- Ge1 Hf2 O6 (space group C222): PBE me* 0.63 m_0
- spinel Sn3N4 (space group Fd-3m), neutral N vacancy, 28-atom cell, Sn-rich: rSCAN (remark: doubtful: it includes the strain energy of another functional's geometry) energy of formation 1.8 eV